1. NpAsTe in No. 129: WC magnetic moment per atom 1.19 μB per atom
2. CrNi₆P in No. 123: DFT-r2SCAN (remark: doubtful) magnetic moment per atom 0.72 μB per atom
3. Mn₂NiZnC in No. 123, magnetic ordering: UUD: BEEF-vdW magnetic moment per atom 0.30 μB per atom
4. Heusler NbCo2Al in Fm-3m, at 4 GPa: PBEsol+SOC (remark: doubtful: the smearing may have much effect on the result) magnetic moment per atom 0.49 μB per atom [measured: NbCo2Al (Fm-3m) at ambient pressure: saturation moment per atom 0.338 μB (at 4.2 or 5 K)]
5. Co3Pt5 in Cmmm, spins ferromagnetic: DFT-r2SCAN (remark: doubtful: the run may have ended in a false, metastable or unconverged electronic or spin state) magnetic moment per atom 1.04 μB per atom
6. CaLa₂MnO₆ in No. 148: optPBE-vdW magnetic moment per atom 0.30 μB per atom
7. ScNiCr2O6 in R3, -3.6% uniaxial strain along [11-20]: WC magnetic moment per atom 0.30 μB per atom
8. Mg₂Co₂CuO₅ in No. 38: DFT-r2SCAN magnetic moment per atom 0.47 μB per atom